DFT results

Within DFT-PBEsol, the band of the Si-O stretch of OH bonded to Hf and Si (one mode per cell) at the reacting site before the step O-HfCl3* + O → O-HfOCl2* + Cl (earlier: HfCl4 binds at O-H and loses Cl as HCl) on SiO₂(101) (α-cristobalite, 4.9 single silanols/nm²) (1.6 nm² surface cell) (remark: not checked against measurements; less sure, as it couples to atoms that were held) is found to have an infrared intensity per cell for polarization perpendicular to the surface of 26 km/mol.